wurtzite aluminium nitride (P6₃mc), pair made of the N vacancy and a S substitutional on N (V_N–S_N), charge -1, spin 1/2, about C1 symmetry, nucleus: Al with 3 N at 1.94 to 1.97 Å, with the most spin by DD-PBE0 on HSE06 geometries (remark: the isotropic part lacks core polarization) => isotropic ²⁷Al HFCC 356 MHz, ²⁷Al anisotropic hyperfine constant b (A∥ = a + 2b) 17.8 MHz